DFT results

1. In2SbBr (P-6m2, #187): rev-vdW-DF2 ΔE_f -0.23 eV/atom
2. ordered MoSe0.25Te1.75 (P3m1, #156): vdW-DF-cx (remark: doubtful: it includes the strain energy of another functional's geometry) ΔE_f -0.28 eV/atom
3. CTi2O6 (C2, #5): MACE-MPA-0+D3(BJ) (machine-learned potential) ΔE_f -2.44 eV/atom
4. Hg2Zn3S4Se (R3m, #160): PET-OMAD-S (machine-learned potential) ΔE_f -0.51 eV/atom